First-principles data

| Crystal | Symmetry | Theory | Calculated bandgap [eV] |
|---|---|---|---|
| Cs<sub>2</sub>InPO<sub>4</sub> | P2<sub>1</sub>3, no. 198 | hybrid DFT (HSE06) | 4.03 |
| Ba5In2Se6 | R-3m | hybrid DFT (HSE06) | 1.57 |
| Mg2Zn | Pnnm | DFT (r2SCAN) | 0.00 |
| Re<sub>3</sub>Ru<sub>2</sub>OsB<sub>9</sub> | P3m1, no. 156 | hybrid DFT (HSE06) | 0.00 |
| GeSiO4 | Cmmm | hybrid DFT (HSE06) | 5.29 |
| GaRhO3 | P63/mmc | DD-RSH-CAM with spin-orbit coupling | 4.11 |
| LiY<sub>2</sub>MgSn<sub>2</sub>Bi<sub>2</sub> | P-4m2, no. 115 | DFT (r2SCAN) | 0.00 |
| Ni<sub>7</sub>O<sub>10</sub> | P2/m, no. 10 | r2SCAN+U | 1.07 |